DFT results

r²SCAN on HSE06 geometries gives the Zn_{Al}–Ti_{Al} complex in wurtzite aluminum nitride [P6₃mc] (charge -1, spin 1/2, about Cs symmetry, nucleus: Al with 4 N at 1.84 to 1.90 Å, 3.12 Å from the atom with the most spin, mean of 2 alike) a ²⁷Al quadrupolar coupling constant of 3.22 MHz and a Voronoi atomic spin population ρ of 0.002 electrons. DD-PBE0 on HSE06 geometries gives the Oᵢ–Y_{Al} complex in alpha-alumina (charge +1, spin 1/2, about C1 symmetry, nucleus: Al with 6 O at 1.77 to 1.96 Å, 1.79 Å from the atom with the most spin) a ²⁷Al quadrupolar coupling constant of -9.31 MHz and a Voronoi atomic spin population ρ of -0.004 electrons.